DFT results

PBE0 predicts that trigonal ZrSnSe₄ (P3̄m1) (under biaxial strain of +2% in the (0001) plane, other dimensions fixed) has a calculated electronic band gap of 1.66 eV.
r2SCAN meta-GGA gives monoclinic Ta₃WSi₈ (C2) a ρ_calc of 9.020 g cm⁻³, an average nearest-neighbor distance ⟨d_NN⟩ of 2.522 Å, a lattice parameter a of 3.408 Å, a cell length b of 13.03 Å, a c of 7.903 Å and a conventional unit cell angle β of 93.41 °.
PET-OMat-S (machine-learned potential) predicts that cubic MnFeNi₆ (Fm3̄m) (remark: without LO-TO splitting) has a maximum zone-center phonon frequency (no LO-TO splitting) of 298 cm^-1.
GGA-PBE predicts that trigonal MnNi₂Co (P3m1) has a magnetic moment per atom of 0.45 Bohr magnetons per atom.
PW91 gives CuAu-type In₀.₅Ga₀.₅P a cell volume per atom of 24.0 Å3/atom.
BLYP+U gives orthorhombic MgMnF₄ (Cmmm) ([010] axis strained by +3%, remaining dimensions unchanged) a largest single-site spin moment (m_max) of 4.695 μ_B.
GGA-PBEsol predicts that monoclinic Co₄B₃ (C2/c) (-1.5% strain applied along the [010] axis) has a magnetic moment per atom of 0.15 Bohr magnetons per atom.
rev-vdW-DF2 gives C (Fmmm) (-1% uniaxial strain along [100]) a distance from carbon to the furthest atom in its first coordination sphere of 1.423 Å and an average strain perpendicular to the loading direction of 0.106 %.
mBJ predicts that hexagonal ordered K₀.₅Li₀.₅Se (P6₃/mmc) (keeping the KLiS₂ lattice) has a calculated direct gap E_g,dir of 1.897 eV.
GGA-PBE gives BaYAgCuO5 (P4mm) (+0.5% biaxial strain in the (001) plane) a cell volume per atom of 14.0 Å3/atom.
GGA-PBEsol predicts that rhombohedral GeSb₂Te₄ (R3̄m) (-1% strain applied along the [11̄00] axis) has an average strain perpendicular to the loading direction of 0.360 %.
rVV10 predicts that corundum-type Ti2O3 (R-3c) (+0.5% uniaxial strain along [0001]) (remark: doubtful) has a density of electronic states g(E) within roughly 0.2 eV on either side of the Fermi level of 0.459 states/eV per atom.
GGA-PBE gives CuAl3 (Pm-3m) a cell volume per atom of 15.2 Å3/atom.
GGA-PBEsol predicts that Cu (biaxial ε_∥ = +2%, (001) plane) has an average Fermi velocity of 10.83 10⁵ m/s and an elastic strain energy of 2.740 meV/atom.
PET-OMat-S (machine-learned potential) predicts that orthorhombic HfTaNb₂N₄ (Pmm2) (biaxial ε_∥ = -1.5%, (001) plane) has a cell volume per atom of 10.8 Å3/atom.
PET-MAD-S 1.6 (machine-learned potential) predicts that orthorhombic WTi₂VS₈ (Cmm2) (biaxial ε_∥ = +3.6%, (001) plane) has a cell volume per atom of 19.5 Å3/atom.
HSEsol predicts that tetragonal AgBiO₂ (P4mm) has a calculated direct gap E_g,dir of 1.536 eV.
PBE+D3(BJ) gives orthorhombic ZrTe₂ (Cmce) a cell volume per atom of 29.6 Å3/atom.
GGA-PBE gives tetragonal Y₂ScAlO₆ (P4/mmm) an electron effective mass m* of 0.50 m₀.
r²SCAN+rVV10 gives orthorhombic In₂AlPSb₂ (Imm2) (remark: doubtful: it includes the strain energy of another functional's geometry) an E_f of -0.24 eV/atom.
PBE+U predicts that monoclinic K₂FeF₅ (C2/m) has an E_f of -2.93 eV/atom.
GGA-PBEsol predicts that orthorhombic ordered Hf₀.₅Zr₀.₅GeSe₄ (C222) has a cell volume per atom of 27.2 Å3/atom.
PET-OMAD-S (machine-learned potential) predicts that monoclinic HfWN₂ (Cm) has an E_f of -0.98 eV/atom.
rSCAN gives B2 NiMn ([001], [110] shear strain component = +4.5%) a magnetic moment per atom of 2.38 Bohr magnetons per atom.